DFT results

We ran scalar-relativistic r2SCAN on the isolated neutral Mg–Rb diatomic system (most stable electronic state found within the spin-unrestricted approach) and found that its expectation value of S² (3 Å apart) is 0.77, its expectation value of S² (3.25 Å apart) is 0.77 and its expectation value of S² (3.5 Å apart) is 0.77. We ran scalar-relativistic r2SCAN on the isolated neutral Cu–Hg diatomic system (most stable electronic state found within the spin-unrestricted approach) and found that its expectation value of S² (0.8 Å apart) is 0.76, its expectation value of S² (0.9 Å apart) is 0.76, its expectation value of S² (1 Å apart) is 3.76, its expectation value of S² (1.1 Å apart) is 0.76, its expectation value of S² (1.2 Å apart) is 0.77 and its expectation value of S² (1.3 Å apart) is 0.76. When the isolated neutral Be–Sc diatomic system (most stable electronic state found within the spin-unrestricted approach) is calculated with scalar-relativistic r2SCAN, the expectation value of S² (1.3 Å apart) is 0.79, the expectation value of S² (1.4 Å apart) is 0.81, the expectation value of S² (1.5 Å apart) is 0.82, the expectation value of S² (1.6 Å apart) is 3.86, the expectation value of S² (1.8 Å apart) is 3.81 and the expectation value of S² (2 Å apart) is 3.79. We ran scalar-relativistic r2SCAN on an isolated pair of neutral Al and As atoms (lowest electronic state found, spin-unrestricted) and found that its expectation value of S² (1.8 Å apart) is 0.00, its expectation value of S² (2 Å apart) is 2.01 and its expectation value of S² (2.2 Å apart) is 2.01. We ran scalar-relativistic r2SCAN on the isolated neutral Ne–Nb diatomic system (most stable electronic state found within the spin-unrestricted approach) and found that its expectation value of S² (1.8 Å apart) is 8.75, its expectation value of S² (2 Å apart) is 8.75, its expectation value of S² (2.2 Å apart) is 8.75, its expectation value of S² (2.4 Å apart) is 8.75 and its expectation value of S² (2.6 Å apart) is 8.75. We ran scalar-relativistic r2SCAN on an isolated pair of neutral Ru and Bi atoms (lowest electronic state found, spin-unrestricted) and found that its expectation value of S² (0.4 Å apart) is 0.76, its expectation value of S² (0.45 Å apart) is 0.75, its expectation value of S² (0.5 Å apart) is 0.75, its expectation value of S² (0.6 Å apart) is 0.75, its expectation value of S² (0.7 Å apart) is 0.77 and its expectation value of S² (0.8 Å apart) is 0.76. When the isolated neutral V–Tc diatomic system (most stable electronic state found within the spin-unrestricted approach) is calculated with scalar-relativistic r2SCAN, the expectation value of S² (1.2 Å apart) is 0.12, the expectation value of S² (1.3 Å apart) is 0.22, the expectation value of S² (1.4 Å apart) is 0.22, the expectation value of S² (1.5 Å apart) is 0.16 and the expectation value of S² (1.6 Å apart) is 0.13. When the isolated neutral Al–W diatomic system (most stable electronic state found within the spin-unrestricted approach) is calculated with scalar-relativistic r2SCAN, the expectation value of S² (1.2 Å apart) is 3.77, the expectation value of S² (1.3 Å apart) is 3.77, the expectation value of S² (1.4 Å apart) is 3.77, the expectation value of S² (1.5 Å apart) is 3.77, the expectation value of S² (1.6 Å apart) is 3.78 and the expectation value of S² (1.8 Å apart) is 3.80. When the isolated neutral Au–Bi diatomic system (most stable electronic state found within the spin-unrestricted approach) is calculated with scalar-relativistic r2SCAN, the expectation value of S² (1 Å apart) is 0.00, the expectation value of S² (1.1 Å apart) is 0.00, the expectation value of S² (1.2 Å apart) is 0.00, the expectation value of S² (1.3 Å apart) is 2.01, the expectation value of S² (1.4 Å apart) is 2.01 and the expectation value of S² (1.5 Å apart) is 2.01. When the isolated neutral He–Y diatomic system (most stable electronic state found within the spin-unrestricted approach) is calculated with scalar-relativistic r2SCAN, the expectation value of S² (0.7 Å apart) is 3.76, the expectation value of S² (0.8 Å apart) is 3.75, the expectation value of S² (0.9 Å apart) is 3.75, the expectation value of S² (1 Å apart) is 0.90, the expectation value of S² (1.1 Å apart) is 0.96 and the expectation value of S² (1.2 Å apart) is 1.02. When the isolated neutral Rb–Nb diatomic system (most stable electronic state found within the spin-unrestricted approach) is calculated with scalar-relativistic r2SCAN, the expectation value of S² (1.3 Å apart) is 6.01, the expectation value of S² (1.4 Å apart) is 6.02, the expectation value of S² (1.5 Å apart) is 6.02, the expectation value of S² (1.6 Å apart) is 6.02, the expectation value of S² (1.8 Å apart) is 6.04 and the expectation value of S² (2 Å apart) is 6.07. When an isolated pair of neutral Mg and Sb atoms (lowest electronic state found, spin-unrestricted) is calculated with scalar-relativistic r2SCAN, the expectation value of S² (1.2 Å apart) is 0.76, the expectation value of S² (1.3 Å apart) is 0.76, the expectation value of S² (1.4 Å apart) is 0.76, the expectation value of S² (1.5 Å apart) is 0.76, the expectation value of S² (1.6 Å apart) is 0.78 and the expectation value of S² (1.8 Å apart) is 0.78. We ran scalar-relativistic r2SCAN on the isolated neutral Be–Mg diatomic system (most stable electronic state found within the spin-unrestricted approach) and found that its expectation value of S² (1.2 Å apart) is 2.20, its expectation value of S² (1.3 Å apart) is 2.19, its expectation value of S² (1.4 Å apart) is 2.17, its expectation value of S² (1.5 Å apart) is 2.15, its expectation value of S² (1.6 Å apart) is 2.03 and its expectation value of S² (1.8 Å apart) is 2.04. When an isolated pair of neutral P and Sb atoms (lowest electronic state found, spin-unrestricted) is calculated with scalar-relativistic r2SCAN, the expectation value of S² (0.25 Å apart) is 0.00, the expectation value of S² (0.3 Å apart) is 0.00, the expectation value of S² (0.35 Å apart) is 0.00, the expectation value of S² (0.45 Å apart) is 2.05, the expectation value of S² (0.5 Å apart) is 2.01 and the expectation value of S² (0.6 Å apart) is 0.00. We ran scalar-relativistic r2SCAN on an isolated pair of neutral Ge and Hf atoms (lowest electronic state found, spin-unrestricted) and found that its expectation value of S² (0.35 Å apart) is 2.01, its expectation value of S² (0.4 Å apart) is 0.00, its expectation value of S² (0.45 Å apart) is 0.00, its expectation value of S² (0.5 Å apart) is 0.00, its expectation value of S² (0.6 Å apart) is 2.01 and its expectation value of S² (0.7 Å apart) is 2.01. We ran scalar-relativistic r2SCAN on the isolated neutral Y–Rh diatomic system (most stable electronic state found within the spin-unrestricted approach) and found that its expectation value of S² (1.3 Å apart) is 0.06, its expectation value of S² (1.4 Å apart) is 0.18, its expectation value of S² (1.5 Å apart) is 0.23, its expectation value of S² (1.6 Å apart) is 0.22, its expectation value of S² (1.8 Å apart) is 0.00 and its expectation value of S² (2 Å apart) is 0.00. When the isolated neutral He–Ti diatomic system (most stable electronic state found within the spin-unrestricted approach) is calculated with scalar-relativistic r2SCAN, the expectation value of S² (0.6 Å apart) is 2.01, the expectation value of S² (0.7 Å apart) is 2.01, the expectation value of S² (0.8 Å apart) is 2.01, the expectation value of S² (0.9 Å apart) is 2.01, the expectation value of S² (1 Å apart) is 2.01 and the expectation value of S² (1.1 Å apart) is 6.00. When an isolated pair of neutral Cd and Re atoms (lowest electronic state found, spin-unrestricted) is calculated with scalar-relativistic r2SCAN, the expectation value of S² (0.9 Å apart) is 3.76, the expectation value of S² (1 Å apart) is 3.76, the expectation value of S² (1.1 Å apart) is 3.76, the expectation value of S² (1.2 Å apart) is 3.76, the expectation value of S² (1.3 Å apart) is 3.76 and the expectation value of S² (1.4 Å apart) is 3.76. We ran scalar-relativistic r2SCAN on the isolated neutral Ca–La diatomic system (most stable electronic state found within the spin-unrestricted approach) and found that its expectation value of S² (2 Å apart) is 3.80, its expectation value of S² (2.2 Å apart) is 3.93, its expectation value of S² (2.4 Å apart) is 4.10, its expectation value of S² (2.6 Å apart) is 4.05 and its expectation value of S² (2.8 Å apart) is 4.19. When the isolated neutral C–Xe diatomic system (most stable electronic state found within the spin-unrestricted approach) is calculated with scalar-relativistic r2SCAN, the expectation value of S² (1 Å apart) is 2.01, the expectation value of S² (1.1 Å apart) is 2.01, the expectation value of S² (1.2 Å apart) is 2.01, the expectation value of S² (1.3 Å apart) is 2.02, the expectation value of S² (1.4 Å apart) is 2.02 and the expectation value of S² (1.5 Å apart) is 2.02. We ran scalar-relativistic r2SCAN on the isolated neutral Ca–Pb diatomic system (most stable electronic state found within the spin-unrestricted approach) and found that its expectation value of S² (0.7 Å apart) is 6.01, its expectation value of S² (0.8 Å apart) is 6.01, its expectation value of S² (0.9 Å apart) is 2.01, its expectation value of S² (1 Å apart) is 2.01, its expectation value of S² (1.1 Å apart) is 0.00 and its expectation value of S² (1.2 Å apart) is 0.00. When the isolated neutral Li–Al diatomic system (most stable electronic state found within the spin-unrestricted approach) is calculated with scalar-relativistic r2SCAN, the expectation value of S² (0.6 Å apart) is 2.10, the expectation value of S² (0.7 Å apart) is 2.11, the expectation value of S² (0.8 Å apart) is 2.11, the expectation value of S² (0.9 Å apart) is 2.10, the expectation value of S² (1 Å apart) is 2.10 and the expectation value of S² (1.1 Å apart) is 2.09. When an isolated pair of neutral Ni and Sn atoms (lowest electronic state found, spin-unrestricted) is calculated with scalar-relativistic r2SCAN, the expectation value of S² (0.7 Å apart) is 2.01, the expectation value of S² (0.8 Å apart) is 2.01, the expectation value of S² (0.9 Å apart) is 2.01, the expectation value of S² (1 Å apart) is 2.02, the expectation value of S² (1.1 Å apart) is 2.06 and the expectation value of S² (1.2 Å apart) is 2.07. We ran scalar-relativistic r2SCAN on the isolated neutral Ar–Cd diatomic system (most stable electronic state found within the spin-unrestricted approach) and found that its expectation value of S² (1.3 Å apart) is 0.00, its expectation value of S² (1.4 Å apart) is 0.00, its expectation value of S² (1.5 Å apart) is 0.00, its expectation value of S² (1.6 Å apart) is 0.00, its expectation value of S² (1.8 Å apart) is 0.00 and its expectation value of S² (2 Å apart) is 0.00. We ran scalar-relativistic r2SCAN on an isolated pair of neutral C and La atoms (lowest electronic state found, spin-unrestricted) and found that its expectation value of S² (0.15 Å apart) is 3.75, its expectation value of S² (0.2 Å apart) is 3.75, its expectation value of S² (0.25 Å apart) is 3.75, its expectation value of S² (0.3 Å apart) is 0.75, its expectation value of S² (0.35 Å apart) is 0.75 and its expectation value of S² (0.4 Å apart) is 0.76. We ran scalar-relativistic r2SCAN on the isolated neutral Ba–W diatomic system (most stable electronic state found within the spin-unrestricted approach) and found that its expectation value of S² (0.9 Å apart) is 0.00, its expectation value of S² (1 Å apart) is 0.00, its expectation value of S² (1.1 Å apart) is 0.00, its expectation value of S² (1.2 Å apart) is 2.01, its expectation value of S² (1.3 Å apart) is 2.01 and its expectation value of S² (1.4 Å apart) is 2.01. When an isolated pair of neutral He atoms (lowest electronic state found, spin-unrestricted) is calculated with scalar-relativistic r2SCAN, the expectation value of S² (2 Å apart) is 0.00 and the expectation value of S² (2.2 Å apart) is 0.00. When an isolated pair of neutral H and Pd atoms (lowest electronic state found, spin-unrestricted) is calculated with scalar-relativistic r2SCAN, the expectation value of S² (0.05 Å apart) is 0.75, the expectation value of S² (0.07 Å apart) is 0.75, the expectation value of S² (0.1 Å apart) is 0.75, the expectation value of S² (0.125 Å apart) is 0.75, the expectation value of S² (0.15 Å apart) is 0.75 and the expectation value of S² (0.2 Å apart) is 0.75. When an isolated pair of neutral H and Sn atoms (lowest electronic state found, spin-unrestricted) is calculated with scalar-relativistic r2SCAN, the expectation value of S² (0.25 Å apart) is 3.75, the expectation value of S² (0.3 Å apart) is 3.75, the expectation value of S² (0.35 Å apart) is 3.75, the expectation value of S² (0.4 Å apart) is 3.75, the expectation value of S² (0.45 Å apart) is 3.75 and the expectation value of S² (0.5 Å apart) is 3.75. When the isolated neutral Ne–As diatomic system (most stable electronic state found within the spin-unrestricted approach) is calculated with scalar-relativistic r2SCAN, the expectation value of S² (1 Å apart) is 0.76, the expectation value of S² (1.1 Å apart) is 0.76, the expectation value of S² (1.2 Å apart) is 0.76, the expectation value of S² (1.3 Å apart) is 0.76, the expectation value of S² (1.4 Å apart) is 0.76 and the expectation value of S² (1.5 Å apart) is 0.76. When the isolated neutral In–Ta diatomic system (most stable electronic state found within the spin-unrestricted approach) is calculated with scalar-relativistic r2SCAN, the expectation value of S² (1.5 Å apart) is 6.06, the expectation value of S² (1.6 Å apart) is 6.06, the expectation value of S² (1.8 Å apart) is 2.09, the expectation value of S² (2 Å apart) is 12.01, the expectation value of S² (2.2 Å apart) is 12.01 and the expectation value of S² (2.4 Å apart) is 12.01. We ran scalar-relativistic r2SCAN on the isolated neutral Sc–Os diatomic system (most stable electronic state found within the spin-unrestricted approach) and found that its expectation value of S² (0.7 Å apart) is 0.75, its expectation value of S² (0.8 Å apart) is 0.75, its expectation value of S² (0.9 Å apart) is 0.75, its expectation value of S² (1 Å apart) is 0.75, its expectation value of S² (1.1 Å apart) is 0.75 and its expectation value of S² (1.2 Å apart) is 0.76.